{"compound": "In4Ga2P3Sb3", "space_group": "P3m1", "method": "PBEsol", "formation energy per atom [eV/atom]": -0.06}
{"compound": "FeCo2Pt3Ni2 intermetallic", "space_group": "P4mm", "method": "WC", "remark": "doubtful: it includes the strain energy of another functional's geometry", "formation energy per atom [eV/atom]": -0.05}